the reaction Si3H8* → SiH3SiHSiH3* + H* on Si-terminated PtSi(011) (axes b < a < c) precovered with 5.1 F per nm², 1.58 nm² cell by rev-vdW-DF2 (remark: not checked against measurements; it may split as it lands) -> ΔE$_{rxn}$ (species adsorbed separately) 0.01 eV
reaction CpH* → (Cp)* + H* on Al-terminated D023-ZrAl3(110) by RPBE//rev-vdW-DF2 (remark: not checked against measurements) -> ΔE$_{rxn}$ (species adsorbed separately) -0.18 eV
reaction Al(acac)Cl2* → Al(acac)Cl* + Cl* on Al/Cu-terminated η2-CuAl(001) (axes b < c < a), acac: acetylacetonate by RPBE//rev-vdW-DF2 (remark: this method puts whole depositions too far uphill) -> ΔE$_{rxn}$ (species adsorbed separately) -0.47 eV
the reaction H2* → 2 H* on Mo(321) precovered with 2.7 CH2CHCH2 per nm², 1.11 nm² cell by RPBE//rev-vdW-DF2 (remark: not checked against measurements) -> ΔE$_{rxn}$ (species adsorbed separately) -1.11 eV
dissociation of adsorbed CH$_{3}$C into adsorbed CH$_{3}$ and adsorbed carbon on the Ni/Si-terminated NiSi(010) surface (axis setting b < a < c) by r2SCAN+rVV10//rev-vdW-DF2 (remark: not checked against measurements) -> ΔE$_{rxn}$ (species adsorbed separately) -0.06 eV
the reaction Hf(CH3OH)(MeCp)2N* → Hf(MeCp)2N* + CH3OH* on Hf/N-terminated HfN(100) by r2SCAN+rVV10//rev-vdW-DF2 (remark: this method puts whole depositions too far uphill; an adsorbate's ring lies on the surface, and has nearly left its metal) -> ΔE$_{rxn}$ (species adsorbed separately) -0.54 eV
Ge(111), with one Br on each top Ge atom, etch step (*Ge)3GeBr + HF(g) → (*Ge)2GeBrF + *GeH (HF breaking the Ge-Ge back bond), 1.25 nm² cell by r2SCAN+rVV10 (remark: not checked against measurements; other bonds change too; the product probably lies well above its usual form) -> product energy minus the sum of the isolated reactant energies 1.52 eV
otherwise unpassivated InSb(110) surface, reaction C2H5* → H* + C2H4(g) (β-hydride elimination; the group's β H atom goes to a surface Sb atom that is three or more bonds from its site) at two bonded surface atoms (In-C2H5 and bare Sb), 1.80 nm² cell by r2SCAN+rVV10 (remark: not checked against measurements; the initial surface has a lower form) -> reaction energy to the separated products 1.59 eV, best-site reaction energy, products separated 1.26 eV, reaction energy, final state = products on the surface before desorption 1.38 eV
bare Cu(111), reaction Br* + H* → HBr (ligand's removal by adsorbed hydrogen; following HBr → Br* + H*), 0.88 nm² cell by RPBE//r2SCAN+rVV10 (remark: not checked against measurements) -> reaction energy to the separated products 0.93 eV
non-crystalline Si$_{3}$N$_{4}$ with surface concentrations [NH$_{2}$] = 4.3 nm⁻² and [NH] = 4.3 nm⁻², etch step (*N)3Si(NH2) + HF(g) + HF(g) → (*N)3SiF + HF(g) + NH3(g) (HF replacing NH2, with a second HF as the proton's relay), at the Si that starts bonded to N at 1.72, N at 1.75, N at 1.77 and N at 1.77 Å, whose 1.72 Å bond breaks, 1.16 nm² cell by rev-vdW-DF2//r2SCAN+rVV10 (remark: not checked against measurements; its edge-sharing tetrahedra may be unusually reactive; one patch of a glass that a learned potential made; one site of one small amorphous model; the surface is metastable, as it has a lower form) -> net energy change from isolated reactants to isolated products -0.98 eV, final-state energy relative to the separated reactants (products still adsorbed) -1.86 eV, ΔE for desorbing both volatile reaction products 0.88 eV
InN(0001) surface with spectator H adatoms away from the reaction site, reaction C2H5* → H* + C2H4(g) (β-hydride elimination; the group's β H atom goes to the In atom that bore the alkyl) at two neighbouring top atoms (In-C2H5 and In-H), H on three top atoms in four, 1.30 nm² cell by r2SCAN+rVV10 (remark: not checked against measurements) -> reaction energy to the separated products 1.57 eV, reaction energy, final state = products on the surface before desorption 0.70 eV, energy required to desorb the gaseous product 0.86 eV
*CH$_{2}$CO → *CH$_{2}$C + *O over Rh(100) by r2SCAN+rVV10//rev-vdW-DF2 (remark: not checked against measurements) -> ΔE$_{rxn}$ (species adsorbed separately) 0.00 eV
dissociation of adsorbed AlH into adsorbed Al and H on Pt(111) by r2SCAN+rVV10//rev-vdW-DF2 (remark: this method puts whole depositions too far uphill) -> ΔE$_{rxn}$ (species adsorbed separately) -0.07 eV
OSG network (SiCOH) of composition Si$_{30}$C$_{10}$O$_{55}$H$_{30}$ with a third as many CH3 groups as silicon atoms, reaction Si-CH3 + HBr → Si-Br + CH4 of one molecule with one Si-CH3 bond, mean over 3 typical bonds by PBE0-D3(BJ) on r2SCAN+rVV10 geometries (remark: the same calculation in r2SCAN+rVV10 missed its lab check on reaction energies; the glass is a bond-switching model) -> energy change on reaction (starting from the free gas and the empty glass, by-product lost to the gas phase, negative if energetically favoured) -0.92 eV
hydroxylated rutile-phase SnO$_{2}$(110) bearing 4.7 terminal and 4.7 bridging OH groups per nm², reaction OH* + N2H4 → NHNH2* + H2O (surface group's replacement), 1.29 nm² cell by HSE06-D3(BJ)//r2SCAN+rVV10 (remark: not checked against measurements; other bonds change too; sensitive to the slab's thickness) -> E(separated products) − E(separated reactants) -0.31 eV, energy required to desorb the gaseous product -0.05 eV
Al–N(CH$_{3}$)$_{2}$ bond cleavage in Al(N(CH$_{3}$)$_{2}$)* to give Al* + N(CH$_{3}$)$_{2}$* on the Al-terminated (100) surface of NiAl by RPBE//rev-vdW-DF2 (remark: this method puts whole depositions too far uphill) -> ΔE$_{rxn}$ (species adsorbed separately) -0.48 eV
the reaction SiF4* → SiF3* + F* on Ir(100) by r2SCAN+rVV10//rev-vdW-DF2 (remark: not checked against measurements) -> ΔE$_{rxn}$ (species adsorbed separately) -0.03 eV
sphalerite-type ZnS(110) with one H$_{2}$S per topmost Zn, of which one third are split into SH and H, etch step *Zn + *SH + HF(g) + HF(g) → *Zn-F + HF(g) + H2S(g) (HF turning SH into H2S, with a second HF as the proton's relay), 1.22 nm² cell by HSE06-D3(BJ)//r2SCAN+rVV10 (remark: not checked against measurements; other bonds change too; the reference surface relaxed to a lower form) -> energy of reaction between the separated reactants and the separated products 1.20 eV
the reaction CHC* → CH* + C* on Sc/Si-terminated ScSi(010) (axes c < a < b) by r2SCAN+rVV10//rev-vdW-DF2 (remark: not checked against measurements) -> ΔE$_{rxn}$ (species adsorbed separately) 0.58 eV
the reaction Al(CH3)3Cl* + TiCl3* → Al(CH3)2Cl* + Ti(CH3)Cl3* on Al-terminated Al3Ti(110) by RPBE//rev-vdW-DF2 (remark: this method puts whole depositions too far uphill; an adsorbate has partly split) -> ΔE$_{rxn}$ (species adsorbed separately) -0.26 eV
reaction Cu(CF3C(O)CC(CF3)O)(cod)* → Cu(cod)* + CF3C(O)CC(CF3)O* on Al/Cu-terminated θ-CuAl2(101), cod: 1,5-cyclooctadiene by RPBE//rev-vdW-DF2 (remark: this method puts whole depositions too far uphill) -> ΔE$_{rxn}$ (species adsorbed separately) -0.49 eV
Si(100)-(2×1):H with one H on each dimer atom, etch step (*Si)2(*SiH)SiCl + Cl2(g) → (*Si)(*SiH)SiCl2 + *SiCl (Cl2 breaking the Si-Si back bond), 1.18 nm² cell by ωB97M-V//r2SCAN+rVV10 (remark: not checked against measurements) -> reaction energy with the separated reactants as the zero of energy -2.03 eV
amorphous SiO2 with 4.1 OH per nm², reaction O-H* + O-Cu(dmap)* → (O)2Cu* + Hdmap (later ligand exchange; following O-H* + Cu(dmap)2 → O-Cu(dmap)* + Hdmap; the grafted Cu is bonded to one O of the surface; dmap = 1-dimethylamino-2-propoxo), 1.45 nm² cell by RPBE//r2SCAN+rVV10 (remark: not checked against measurements; one patch of a glass that a learned potential made) -> best-site reaction energy, products separated 1.30 eV
the reaction Si3H8* → SiH3SiHSiH3* + H* on Si-terminated Mo3Si(110) precovered with 14.8 F per nm², 1.35 nm² cell by RPBE//rev-vdW-DF2 (remark: not checked against measurements; the surface itself rearranges; the layer rearranges into a lower form than its reference; it may split as it lands; may include a further rebuilding of the surface) -> ΔE$_{rxn}$ (species adsorbed separately) 1.22 eV
H-covered AlN(0001), reaction InCH3(g) + H* → InH(CH3)* (insertion in a surface bond) at a surface Al atom, H on three top atoms in four, 1.00 nm² cell by HSE06-D3(BJ)//r2SCAN+rVV10 (remark: not checked against measurements; other bonds change too) -> reaction energy with the separated reactants as the zero of energy, to the product -2.85 eV
a-SiOCN containing 11 at.% H (Si$_{40}$O$_{40}$N$_{18}$C$_{10}$H$_{14}$ cell), reaction Si-O + CH3OH → Si-OCH3 + H-O of one molecule with one Si-O bond, at one 1.63 Å bond picked for a low transition state, with the attacked Si bonded to 4 O, and the leaving O to 2 Si at an angle of 156° to the bond by r2SCAN on r2SCAN+rVV10 geometries (remark: the same calculation in r2SCAN+rVV10 missed its lab check on reaction energies; the glass is a bond-switching model) -> energy change on reaction, starting from the free gas and the gas-free glass (negative when favoured) -0.51 eV
W(110) with 0.9 Cl per nm² on its terrace, etch step *WCl2 + *Cl → WCl3(g) (the W is an adatom, and takes Cl from the terrace), 1.13 nm² cell by r2SCAN+rVV10 (remark: not checked against measurements; the open-shell product is less sure) -> reaction energy to the separated products 6.78 eV, E$_{des}$(product) 5.78 eV
amorphous Hf2Si2O5N2, reaction Hf-O + HBr → Hf-Br + H-O of one molecule with one Hf-O bond, at one 2.24 Å bond picked for a low product, with the attacked Hf bonded to 6 O, and the leaving O to 1 Si and 2 Hf at angles of 98° and 142° to the bond by r2SCAN on r2SCAN+rVV10 geometries (remark: the same calculation in r2SCAN+rVV10 missed its lab check on reaction energies; a learned potential made the glass; other bonds change too; the search is unsure in glasses with a metal; the molecule splits at another bond first) -> energy change on reaction, starting from the free gas and the gas-free glass (negative when favoured) -0.82 eV
SiH$_{2}$I$_{2}$* → SiH$_{2}$I* + I* on Si/Ti-terminated Ti$_{5}$Si$_{3}$(0001) by RPBE//rev-vdW-DF2 (remark: not checked against measurements; the program warned about an electronic state; an adsorbate has partly split) -> ΔE$_{rxn}$ (species adsorbed separately) -1.59 eV
ZnF$_{2}$ (110) with one ZnF$_{2}$ unit added, ligand transfer F* + AlCl(CH3)2 → CH3* + AlFCl(CH3), which hands CH3 to the added Zn atom (originally bonded to 5 F), 1.65 nm² cell by ωB97M-V//r2SCAN+rVV10 (remark: not checked against measurements; a surface atom is also pulled from its site) -> energy change from the most tightly bound state found to the separated products 2.67 eV
the reaction AlH(CH3)2* → AlH(CH3)* + CH3* on Al/Rh-terminated RhAl(110) precovered with 5.9 Cl per nm², 1.01 nm² cell by optB88-vdW//rev-vdW-DF2 (remark: this method puts whole depositions too far uphill; a bond is so stretched that an adsorbate may be little more than its pieces; the layer rearranges into a higher form than its reference, and a lower one may exist; it may split as it lands) -> ΔE$_{rxn}$ (species adsorbed separately) -0.09 eV
the reaction CH3CH2CH2CH2* → CH3CH2CH2CH* + H* on Al-terminated Ni2Al3(10-11) by optB88-vdW//rev-vdW-DF2 (remark: not checked against measurements) -> ΔE$_{rxn}$ (species adsorbed separately) -0.06 eV